Calculated properties

[r2SCAN with semicore states] In-Ga-Zn oxide (amorphous, 3:1:1 metal atomic ratio), O atom (bonded to 3 In and 1 Ga at 1.84 to 2.35 Å), undefected host, quenched structure no. 2 (remark: such values missed their lab check; a learned potential made the glass; the sign means little, as η is near 1): ¹⁷O quadrupolar coupling constant C_Q = 1.67 MHz
[PBEsol Born charges] (2×1)-reconstructed Si(100) surface with each dimer capped by one OH and one H and all OH on the same side of the row, cell's unreacted Si-H bonds (2, held in place) around the step O-H* + MoO2Cl2 → O-MoO2Cl* + HCl, 1.2 nm² per periodic cell (remark: not checked against measurements; rough, from few k-points): combined infrared band strength of their stretches prior to the step, for polarisation normal to the surface = 27 km/mol
[r2SCAN ΔSCF] bixbyite In2O3 [Ia-3], Al on In's site next to C on O's site, charge +2, on the In site with 6 O at 2.13 to 2.23 Å, atom: O with 1 C at 1.29 Å and 2 In at 2.26 to 2.40 Å, 1.3 Å from the defect (remark: such values missed their lab check): initial-state term of ΔEB(O 1s) (defective minus perfect crystal) = 2.59 eV
[scalar-relativistic LDA] isolated neutral V–Pt diatomic system, lowest state found, referenced to the free atoms (remark: not checked against measurements; lacks spin-orbit coupling, which matters here): interatomic potential at 1 Å = 139.2 eV, interatomic potential at 1.1 Å = 82.92 eV, interatomic potential at 1.2 Å = 48.24 eV, interatomic potential at 1.3 Å = 26.70 eV, interatomic potential at 1.4 Å = 13.40 eV, interatomic potential at 1.5 Å = 5.273 eV
[ωB97M-V//ωB97X-D3(BJ)] gas-phase dissociation GaF3(PMe3) → GaF2(PMe3) + F (remark: not checked against measurements): bond strength (BDE, 0 K) = 5.60 eV
[DFT-r2SCAN] Ti_Ru in a-Ru80P20, average over sites (remark: not checked against measurements; a learned potential made the glass; sites were chosen for an easy hop of the host's atom): binding energy to a neighboring Ru vacancy (positive = attractive) = 0.20 eV, migration barrier into a neighboring Ru vacancy = 0.39 eV
[HSE06 on r2SCAN+rVV10 geometries] layered hexagonal (held flat) AlN with B on 16.7% of the cation sites, clamped to the wurtzite phase's (0001) plane at +3% biaxial strain, one quasi-random Al40B8N48 cell (remark: not checked against measurements): energy referenced to the wurtzite film = 253.0 meV per formula unit
[RPBE//rev-vdW-DF2] the reaction Ir(CH2CHCHCH2)* + O* → Ir* + CH2CHCH(CH2)O* on Ir(111) (remark: this method puts whole depositions too far uphill): reaction energy at infinite separation of the adsorbed species = 1.40 eV
[harmonic transition-state theory on optB88-vdW//rev-vdW-DF2] reaction Rh(EtCp)(chd)* + O* → Rh(cyclo[CH2CHCHCHCHCH])(EtCp)* + OH* on Rh(211), chd: 1,3-cyclohexadiene (remark: the same calculation in rev-vdW-DF2 missed its lab check on barriers; the barrier may be too low, as DFT didn't follow the whole path; a much lower path may exist): common logarithm of the rate constant of the forward reaction in s⁻¹ per site, at 200 °C and unit coverages = -4.5, common logarithm of the rate constant of the forward reaction in s⁻¹ per site, at 300 °C and unit coverages = -1.4, common logarithm of the rate constant of the forward reaction in s⁻¹ per site, at 400 °C and unit coverages = 0.7
[RPBE//rev-vdW-DF2] Al(CH3) adsorbed on the Al/Sc-terminated Al3Sc(111) surface (remark: the same calculation in rev-vdW-DF2 missed its lab check): formation energy w.r.t. Al(s) + CH4(g) + H2(g) = 0.28 eV
[transition-state theory on optB88-vdW//r2SCAN+rVV10] bare W(110), reaction MoCl5 → MoCl4* + Cl* at a full inhibitor layer of trichloro(propyl)silane (bound by Si(nPr)Cl3 → SiC3H7* + 3 Cl*; 1.3 per nm²), 1.48 nm² cell, gas at 10 Pa (remark: not checked against measurements; from a constrained structure, not a true saddle; other bonds change too; the inhibitors move aside, over an unknown barrier; with estimated vibrations): base-10 logarithm of the reverse rate coefficient in s⁻¹ at 400 °C = 11.1
[PBE0-D4//rev-vdW-DF2] solid Zn(C9H16NO)2 (C9H16NO has SMILES CCCCN=C(C)C=C(C)[O-]), molecular crystal, space group P-1, 2 formula units per primitive cell (remark: the same calculation in rev-vdW-DF2 missed its lab check on differences between like compounds): static sublimation energy without vibrational contributions = 128.2 kJ/mol, latent heat of sublimation at 298 K = 124.1 kJ/mol, DFT-D4 dispersion term in the electronic sublimation energy = 137.2 kJ/mol